Calculations on CaCuZn2Se4 (space group I-42m) with optB86b-vdW (remark: doubtful: the average over energy may be far from the value at the Fermi level itself, and can even change the other way) yield an average DOS within approximately ±0.2 eV of the Fermi level of 0.965 states/eV per atom.
Calculations on KHgSe (space group C2/m) (lattice fixed to that of KHgS) with r²SCAN yield a theoretical lowest direct bandgap of 1.306 eV.